First-principles data

Crystal; System; Method; Remark; Result
otherwise clean GaN(10-10) surface; "reaction Al(CH3)3(g) + NH2* → NH(Al(CH3)2)* + CH4(g) (exchange with a surface group; the two bonds swap partners) at a surface Ga atom, neighbouring N site occupied by H, cell area 1.32 nm²"; r2SCAN+rVV10; not checked against measurements; "adsorption energy before reaction (negative if bound) -2.34 eV; net reaction energy including product desorption, from separated reactants to separated products -1.90 eV; reaction energy from separated reactants to adsorbed products, before desorption -2.00 eV; desorption energy of the gaseous product 0.10 eV"
4H-SiC; B interstitial, M_tot = 1 μ_B at q = +2, M_tot = 0 μ_B at q = +1; HISS; such values missed their lab check; "vertical PL energy, conduction band electron captured by the defect at q = +2 1.31 eV; vertical photoionisation energy for electron release from charge state +1 2.52 eV; vertical transition energy for radiative hole capture, initial charge state +1 1.16 eV; vertical photoionization energy for hole emission from charge state +2 2.37 eV"
Bi substituting for Cu at the Σ5 (310)[001] symmetric tilt grain boundary in fcc Cu; one Bi atom per 0.20 nm² of boundary, pulled along its normal at 0 K with the lateral lattice held, 40-site bicrystal 3.6 Å across at its narrowest with boundaries 12 Å apart, strain counted from the clean bicrystal's length, tension positive; r2SCAN meta-GGA; not fully relaxed; normal stress at 21% strain 7.6 GPa
amorphous In-Ga-Zn oxide (In:Ga:Zn = 10:1:1); O atom (bonded to 3 In and 1 Zn at 2.00 to 2.41 Å), defect-free, quenched sample 3; r2SCAN with semicore states; "such values missed their lab check; a learned potential made the glass; the sign means little, as η is near 1"; ¹⁷O C_Q -1.37 MHz